{"compound": "amorphous Si₂N₂O surface with NH₂, OH and NH densities of 1.7, 3.4 and 3.4 nm⁻², respectively", "system": "O atom (in C2HF3O2; bonded to H and C; accepting an H bond from O) of reacted CF3COOH (inserted into a surface Si-N bond), coverage 0.85 per nm²", "method": "PBEsol ΔSCF on r²SCAN+rVV10 geometries", "remark": "its lab check passed, but had no case like this; one small patch, and a learned potential made the glass; the surface is metastable, as it has a lower form; other products may be lower", "binding energy Eb of the oxygen 1s level with respect to the vacuum level of the surface without adsorbates (calibrated to one measured line) [eV]": 538.69, "O 1s CLS relative to the substrate component [eV]": 2.35}
{"compound": "cubic Y2O3", "space_group": "Ia-3", "system": "interstitial O, net spin 1 μB at charge +1 and 0 μB at charge 0", "method": "HISS", "remark": "such values missed their lab check", "photon energy of vertical emission on electron capture at charge +1, if radiative [eV]": 3.43}
{"compound": "β-Si3N4", "space_group": "P63/m", "system": "Al on Si's site next to Ti on Si's site, charge -1", "method": "r²SCAN", "remark": "such values missed their lab check", "initial-state N 1s BE shift vs. pristine bulk (one atom, 2.9 Å from defect center) [eV]": -1.34, "initial-state N 1s BE shift vs. pristine bulk (one atom, 3.0 Å from defect center) [eV]": -1.36, "initial-state N 1s BE shift vs. pristine bulk (one atom, 3.1 Å from defect center) [eV]": -0.88, "initial-state Si 2p BE shift vs. pristine bulk (one atom, 3.6 Å from defect center) [eV]": -0.69, "Si 2p binding energy shift from the defect-free crystal in the initial-state approximation, for one atom 3.9 Å from the defect centre (lower value of 2 site types at this distance) [eV]": -0.73, "initial-state Si 2p core-level shift (CLS, binding-energy scale) from pristine bulk for one atom in the shell 3.9 Å from the defect center, higher in value of the shell's 2 site classes [eV]": -0.53}
{"compound": "Al(C₂H₅)₃(ads) → Al(C₂H₅)₂(ads) + C₂H₅(ads) on the Al-terminated (110) surface of Al₃Ta at a C₂H₅ precoverage of 5.0 nm⁻²", "system": "1.4 nm² cell", "method": "harmonic transition-state theory on RPBE//rev-vdW-DF2", "remark": "it may split as it lands; the layer rearranges into a higher form than its reference, and a lower one may exist; no saddle, and the path may rise further; may be too fast, as any rise to the separated fragments isn't counted; the reactant is unbound in this method, so this means little", "log10 k_fwd (s⁻¹) at 200 °C": -35.1, "log10 k_fwd (s⁻¹) at 300 °C": -27.5, "log10 k_fwd (s⁻¹) at 400 °C": -22.2}
{"compound": "gas-phase dissociative ionization e⁻ + BBr3(NHMe2) → BBr3 + HNMe2⁺ + 2 e⁻", "method": "PBE0-D3(BJ)//ωB97X-D3(BJ)", "remark": "not checked against measurements", "thermodynamic threshold energy at 0 K [eV]": 9.51}
{"compound": "single-layer CuGaP₂S₆ with the CuInP₂S₆ structure", "system": "relaxed from a polar start, dipole pointing up", "method": "GGA-PBEsol", "remark": "not checked against measurements; another form is lower than the polar one", "lattice constant [Å]": 5.940, "thickness measured from the bottom atomic plane to the top atomic plane [Å]": 3.25, "vertical electric polarisation P_2D (upwards taken as positive) [pC/m]": 3.89, "electric potential of the vacuum above relative to the vacuum below [V]": 0.439}
{"compound": "NbSi₂", "space_group": "P6₂22, #180", "system": "Ru diffusion by exchange with a vacancy, on Nb's site, paired with a vacancy of Nb", "method": "r²SCAN", "remark": "not checked against measurements", "impurity–vacancy binding energy (positive if attractive) [eV]": 0.40}
{"compound": "Mo3Al", "space_group": "Pm-3n", "system": "V migration by the vacancy mechanism, on Mo's site, paired with a vacancy of Mo, rich limits set by the pure elements or spontaneous vacancies, ignoring other compounds", "method": "PBEsol on r²SCAN geometries", "remark": "the same calculation in r2SCAN missed its lab check; an upper bound; diffusion in real samples may be far faster", "activation energy of diffusion with equilibrium vacancies, Mo-rich [eV]": 6.64, "activation energy of diffusion with equilibrium vacancies, Al-rich [eV]": 6.32}